formula	space group	case	method	result
MgZr3Ti2	P4/mmm	-	PBEsol	second-order elastic constant C<sub>33</sub> 125.9 GPa; second-order elastic constant C<sub>44</sub> 50.80 GPa; orientationally averaged unscreened plasma frequency 3.983 eV; Drude plasma frequency for light polarized in the basal plane 4.481 eV; intraband plasma energy for polarisation parallel to the c axis 2.725 eV; ⟨ρλ⟩ (orientational average) 11.26 10⁻¹⁶ Ω m²
L10 AuCu	P4/mmm	ε_[100] = -2%, uniaxial	r2SCAN	density of electronic states g(E) within roughly 0.2 eV on either side of the Fermi level 0.247 states/eV per atom; average Fermi velocity 11.35 10⁵ m/s; uniaxial normal stress (compression negative) -3.236 GPa
NbPdGe	P-62m	-	AM05	atomic volume 15.6 Å3/atom
Cs2AuCuSe2	C2/m	-	LDA	average electron effective mass 0.30 m₀